DFT results

[PET-OMat-S (machine-learned potential)] orthorhombic MoTiP2 (Imm2, no. 44), Cl on the P site (ClP) (next to 4 Mo and 2 Ti), 1 in every 18 substituted: ΔE_sub = 1.55 eV
[PBEsol] orthorhombic Ni5CoFe2 (Pmmm, no. 47), Al on the Fe site (AlFe), 1 in every 8 substituted: ΔE_sub = -1.29 eV
[r2SCAN+D4] monoclinic Cd3S2Se (C2, no. 5), Bi on the Se site (BiSe), 1 in every 4 substituted (remark: doubtful: it includes the strain energy of another functional's geometry): ΔE_sub = 2.66 eV
[MACE-MPA-0 (machine-learned potential)] W2Mo3Si3 (C2/c), Bi substituting for Si (next to 4 Mo, 2 Si and 4 W), 1 in 12: ΔE_sub = 4.42 eV